Relaxed structures from a DFT study of an adlayer of MeCp on Ir(111)

They can include metastable forms and reference structures, such as a clean host or a free molecule. Learned potentials proposed many of the starting structures, and made any amorphous part.

A slab (Ir150), relaxed in rev-vdW-DF2 with the first 100 atoms held:
150
Lattice="13.643 0 0 -6.8215 11.8152 0 0 0 30" pbc="T T F"
Ir 1.364 0.788 6
Ir 4.093 0.788 6
Ir 6.821 0.788 6
Ir 9.55 0.788 6
Ir 12.279 0.788 6
Ir 0 3.151 6
Ir 2.729 3.151 6
Ir 5.457 3.151 6
Ir 8.186 3.151 6
Ir 10.914 3.151 6
Ir -1.364 5.514 6
Ir 1.364 5.514 6
Ir 4.093 5.514 6
Ir 6.822 5.514 6
Ir 9.55 5.514 6
Ir -2.729 7.877 6
Ir 0 7.877 6
Ir 2.729 7.877 6
Ir 5.457 7.877 6
Ir 8.186 7.877 6
Ir -4.093 10.24 6
Ir -1.364 10.24 6
Ir 1.364 10.24 6
Ir 4.093 10.24 6
Ir 6.822 10.24 6
Ir 0 0 8.228
Ir 2.729 0 8.228
Ir 5.457 0 8.228
Ir 8.186 0 8.228
Ir 10.914 0 8.228
Ir -1.364 2.363 8.228
Ir 1.364 2.363 8.228
Ir 4.093 2.363 8.228
Ir 6.822 2.363 8.228
Ir 9.55 2.363 8.228
Ir -2.729 4.726 8.228
Ir 0 4.726 8.228
Ir 2.729 4.726 8.228
Ir 5.457 4.726 8.228
Ir 8.186 4.726 8.228
Ir -4.093 7.089 8.228
Ir -1.364 7.089 8.228
Ir 1.364 7.089 8.228
Ir 4.093 7.089 8.228
Ir 6.821 7.089 8.228
Ir -5.457 9.452 8.228
Ir -2.729 9.452 8.228
Ir 0 9.452 8.228
Ir 2.729 9.452 8.228
Ir 5.457 9.452 8.228
Ir 0 1.575 10.456
Ir 2.729 1.575 10.456
Ir 5.457 1.575 10.456
Ir 8.186 1.575 10.456
Ir 10.914 1.575 10.456
Ir -1.364 3.938 10.456
Ir 1.364 3.938 10.456
Ir 4.093 3.938 10.456
Ir 6.822 3.938 10.456
Ir 9.55 3.938 10.456
Ir -2.729 6.301 10.456
Ir 0 6.301 10.456
Ir 2.729 6.301 10.456
Ir 5.457 6.301 10.456
Ir 8.186 6.301 10.456
Ir -4.093 8.665 10.456
Ir -1.364 8.665 10.456
Ir 1.364 8.665 10.456
Ir 4.093 8.665 10.456
Ir 6.821 8.665 10.456
Ir -5.457 11.027 10.456
Ir -2.729 11.027 10.456
Ir 0 11.027 10.456
Ir 2.729 11.027 10.456
Ir 5.457 11.027 10.456
Ir 1.364 0.788 12.684
Ir 4.093 0.788 12.684
Ir 6.821 0.788 12.684
Ir 9.55 0.788 12.684
Ir 12.279 0.788 12.684
Ir 0 3.151 12.684
Ir 2.729 3.151 12.684
Ir 5.457 3.151 12.684
Ir 8.186 3.151 12.684
Ir 10.914 3.151 12.684
Ir -1.364 5.514 12.684
Ir 1.364 5.514 12.684
Ir 4.093 5.514 12.684
Ir 6.822 5.514 12.684
Ir 9.55 5.514 12.684
Ir -2.729 7.877 12.684
Ir 0 7.877 12.684
Ir 2.729 7.877 12.684
Ir 5.457 7.877 12.684
Ir 8.186 7.877 12.684
Ir -4.093 10.24 12.684
Ir -1.364 10.24 12.684
Ir 1.364 10.24 12.684
Ir 4.093 10.24 12.684
Ir 6.822 10.24 12.684
Ir -1.362 2.362 14.905
Ir 1.367 2.362 14.905
Ir 4.096 2.362 14.905
Ir 6.824 2.362 14.905
Ir 9.553 2.362 14.904
Ir -2.726 4.725 14.905
Ir 0.003 4.725 14.904
Ir 2.731 4.725 14.905
Ir 5.46 4.725 14.904
Ir 8.188 4.725 14.905
Ir -4.09 7.088 14.905
Ir -1.362 7.088 14.905
Ir 1.367 7.088 14.905
Ir 4.096 7.088 14.905
Ir 6.824 7.088 14.905
Ir -5.454 9.451 14.905
Ir -2.726 9.451 14.905
Ir 0.003 9.451 14.905
Ir 2.731 9.451 14.904
Ir 5.46 9.451 14.905
Ir -6.819 11.814 14.905
Ir -4.09 11.814 14.905
Ir -1.362 11.814 14.905
Ir 1.367 11.814 14.904
Ir 4.096 11.814 14.905
Ir 0.001 1.575 17.089
Ir 2.73 1.575 17.089
Ir 5.458 1.575 17.089
Ir 8.187 1.575 17.089
Ir 10.916 1.575 17.089
Ir -1.363 3.938 17.089
Ir 1.365 3.938 17.089
Ir 4.094 3.938 17.089
Ir 6.823 3.938 17.089
Ir 9.551 3.937 17.089
Ir -2.727 6.301 17.09
Ir 0.001 6.301 17.089
Ir 2.73 6.301 17.089
Ir 5.458 6.301 17.089
Ir 8.187 6.301 17.09
Ir -4.091 8.664 17.091
Ir -1.363 8.664 17.089
Ir 1.366 8.664 17.089
Ir 4.094 8.664 17.089
Ir 6.823 8.664 17.089
Ir -5.456 11.027 17.089
Ir -2.727 11.027 17.089
Ir 0.002 11.027 17.089
Ir 2.73 11.027 17.089
Ir 5.458 11.027 17.089
